Calculations on a Hf atom (bonded to 4 Br, and to 2 O of the surface) of intact adsorbed HfBr4 on a-SiO2 (4.1 OH/nm²) (areal coverage of 0.69 per square nanometer) with r2SCAN+rVV10 (remark: one small patch, and a learned potential made the glass; the surface is metastable, as it has a lower form) yield a length of the shortest hafnium–bromine bond of 2.47 angstrom, a maximum bond distance r_max(Hf–Br) of 2.60 angstrom, a shortest Hf(adsorbate)–O(surface) bond length of 2.32 angstrom, a length of the longest bond from hafnium to surface oxygen of 2.33 angstrom and a height h above the top non-H atom of the adsorbate-free slab of 0.7 angstrom. Calculations on iPrOH adsorbed on bare amorphous InGaZnO4 (coverage 0.86 × 10¹⁴ cm⁻², molecular state) with r2SCAN+rVV10 (remark: not checked against measurements; one small patch, and a learned potential made the glass) yield an energy of adsorption, negative when adsorption is favorable of -1.82 eV. Calculations on the reaction GeH4(g) + H* → GeH3* + H2(g) (exchange with a surface group; the molecule's Ge atom gives one of its own H atoms to the leaving group, and takes the surface's) at a surface Si atom on H-terminated Si(001)-(2×1) under −1.5% in-plane strain (2.29 nm² simulation cell) with transition-state theory on rev-vdW-DF2//r2SCAN+rVV10 (remark: not checked against measurements; a lower path may exist) yield a log10 of the rate in s⁻¹ per unoccupied site for gas-phase reactant at 1 Torr crossing the barrier at 400 °C of -8.4, a log10 of the rate in s⁻¹ per unoccupied site for gas-phase reactant at 1 Torr crossing the barrier at 600 °C of -5.3, a log10 of the rate in s⁻¹ per unoccupied site for gas-phase reactant at 1 Torr crossing the barrier at 800 °C of -3.2 and a log10 of the rate in s⁻¹ per unoccupied site for gas-phase reactant at 1 Torr crossing the barrier at 1000 °C of -1.8. Calculations on a freestanding (111)-oriented HfO2 thin film 5 cation layers thick, cut from the ferroelectric orthorhombic Pca2_1 phase (polar axis c, in-plane lattice relaxed, with areas as cut, with 1 × (OH⁻ added on the positive face and H⁺ added on the negative face) per 45 Å² cell) with r2SCAN+rVV10 (remark: not checked against measurements) yield a fraction of the bulk polar displacement present at the slab centre, along the bulk polar direction of 106 %, a magnitude of the in-plane cation–anion polar displacement at the film center of 0.242 angstrom and a polar displacement of cations relative to anions at the film center, toward the positive surface of 0.187 angstrom. Calculations on the reaction CF3C(O)O* → CF2C(O)O* + F* on Ru(0001) with harmonic transition-state theory on RPBE//rev-vdW-DF2 yield a log10 of the forward rate constant in s⁻¹ at 200 °C of -0.9, a log10 of the forward rate constant in s⁻¹ at 300 °C of 1.5, a log10 of the forward rate constant in s⁻¹ at 400 °C of 3.2 and a base-10 logarithm of the per-site reverse rate constant in s⁻¹ at 300 °C and unit coverages of 2.9.